Crystal & Symmetry & Method & Result & experiment \\
\hline
CdSnAs$_{2}$ & P$\bar{4}$m2 & r²SCAN & second-order elastic constant C$_{44}$ 33.48 GPa; Poisson's ratio (Hill) 0.305; polycrystalline P-wave velocity 3.992 km/s; transverse elastic wave velocity in the polycrystal 2.116 km/s; Debye characteristic temperature from elastic data 230.8 K & CdSnAs2 (I-42d): transverse speed of sound 2.06 km/s, Debye temperature 223 K (from elastic constants) \\
YRhTe & F$\bar{4}$3m & GGA-PBEsol & second-order elastic constant C$_{44}$ 48.29 GPa; Poisson's ratio (Hill) 0.301; polycrystalline P-wave velocity 4.754 km/s; transverse elastic wave velocity in the polycrystal 2.537 km/s; Debye characteristic temperature from elastic data 299.5 K & - \\
Ca$_{2}$CoPtN & P4/mmm & PET-OMat-S (machine-learned potential) & second-order elastic constant C$_{44}$ 32.97 GPa; Poisson's ratio (Hill) 0.287; polycrystalline P-wave velocity 4.734 km/s; transverse elastic wave velocity in the polycrystal 2.587 km/s; Debye characteristic temperature from elastic data 330.4 K & - \\
ScRhNi2 & P4/mmm & SevenNet-0 (machine-learned potential) & second-order elastic constant C$_{44}$ 67.10 GPa; Poisson's ratio (Hill) 0.392; polycrystalline P-wave velocity 5.277 km/s; transverse elastic wave velocity in the polycrystal 2.222 km/s; Debye characteristic temperature from elastic data 312.5 K & - \\
RuNi8 & I4/mmm & MACE-MPA-0 (machine-learned potential) & second-order elastic constant C$_{44}$ 133.8 GPa; Poisson's ratio (Hill) 0.303; polycrystalline P-wave velocity 6.099 km/s; transverse elastic wave velocity in the polycrystal 3.245 km/s; Debye characteristic temperature from elastic data 480.7 K & - \\
CsKRb2Mg4Bi4 & I4mm & PET-OMat-S (machine-learned potential) & second-order elastic constant C$_{44}$ 7.44 GPa; Poisson's ratio (Hill) 0.244; polycrystalline P-wave velocity 2.521 km/s; transverse elastic wave velocity in the polycrystal 1.467 km/s; Debye characteristic temperature from elastic data 144.8 K & - \\
CuIn$_{2}$AsTe$_{2}$ & I$\bar{4}$m2 & GGA-PBEsol & second-order elastic constant C$_{44}$ 30.24 GPa; Poisson's ratio (Hill) 0.314; polycrystalline P-wave velocity 3.724 km/s; transverse elastic wave velocity in the polycrystal 1.940 km/s; Debye characteristic temperature from elastic data 210.1 K & - \\
BaCdBiBr & R$\bar{3}$m & PET-OMAD-S (machine-learned potential) & second-order elastic constant C$_{44}$ 7.75 GPa; Poisson's ratio (Hill) 0.343; polycrystalline P-wave velocity 2.617 km/s; transverse elastic wave velocity in the polycrystal 1.280 km/s; Debye characteristic temperature from elastic data 131.1 K & - \\
Ga3B2NP4 & R3m & PET-MAD-S 1.6 (machine-learned potential) & second-order elastic constant C$_{44}$ 79.62 GPa; Poisson's ratio (Hill) 0.219; empirical Vickers hardness estimate 12.69 GPa; polycrystalline P-wave velocity 7.512 km/s; transverse elastic wave velocity in the polycrystal 4.507 km/s; Debye characteristic temperature from elastic data 604.6 K & - \\
SrMgO$_{2}$ & P3$_{1}$21 & rigid-ion Morse (force field) & second-order elastic constant C$_{44}$ 20.72 GPa; Poisson's ratio (Hill) 0.377; polycrystalline P-wave velocity 5.298 km/s; transverse elastic wave velocity in the polycrystal 2.357 km/s; Debye characteristic temperature from elastic data 315.8 K & - \\
Cs$_{2}$SiCl$_{5}$I & I4mm & PET-MAD-S 1.6+D3(BJ) (machine-learned potential) & second-order elastic constant C$_{44}$ 9.82 GPa; Poisson's ratio (Hill) 0.253; polycrystalline P-wave velocity 2.575 km/s; transverse elastic wave velocity in the polycrystal 1.480 km/s; Debye characteristic temperature from elastic data 155.4 K & - \\
Hf$_{4}$PtPd & P4/mmm & PET-MAD-S 1.6 (machine-learned potential) & second-order elastic constant C$_{44}$ 71.01 GPa; Poisson's ratio (Hill) 0.339; polycrystalline P-wave velocity 3.600 km/s; transverse elastic wave velocity in the polycrystal 1.776 km/s; Debye characteristic temperature from elastic data 221.5 K & - \\